| compound | symmetry | case | functional | result |
|---|---|---|---|---|
| Al$_4$NiCo$_2$Mn | R$\bar{3}$m, #166 | - | r²SCAN | mean atomic volume 12.2 Å^3/atom |
| BeLa$_2$GeO$_6$ | Fm$\bar{3}$m, #225 | - | HSEsol | theoretical E$_g$^dir 4.99 eV; density ρ 7.33 g/cm^3; E$_{hull}$ (compound itself excluded from the hull) 128 meV atom⁻¹ |
| RbThTi2O6 | Pm-3m | (100) surface | r²SCAN | surface energy 0.75 J/m2 |
| Ba2O(O2) | Pbcn | (001) surface | r²SCAN | surface energy 0.40 J/m2 |
| Cd$_2$Ca$_4$As$_2$Te$_3$ | P$\bar{3}$m1, #164 | neutral Te vacancy (VTe), Te-rich | r2SCAN+rVV10 | E$_{form}$ 4.53 eV |
| RuSi$_2$ (20$\bar{3}$) surface | C2/m, #12 | - | r²SCAN | surface energy 1.80 J/m2 |
| Ti$_2$BN | P2$_1$/m, #11 | - | r²SCAN | theoretical energy band gap 0.00 eV |
| CsCl-type PdCa | - | - | r²SCAN | total magnetic moment per atom 0.00 μB per atom |
| Sn$_3$Li$_2$Br$_8$ | P$\bar{1}$, #2 | - | HSEsol | theoretical E$_g$^dir 3.48 eV; density ρ 4.27 g/cm^3 |
| AgCuBa$_2$As$_2$ | Pmma, #51 | - | HSE06 | theoretical energy band gap 0.38 eV |
| V$_2$NbTiO$_9$Cl | P4/n, #85 | - | r2SCAN+U+rVV10 | total magnetic moment per atom 0.00 μB per atom |
| Zr2TlAsSe2 (0001) | R3m | - | r2SCAN+rVV10 | surface energy 0.37 J/m2 |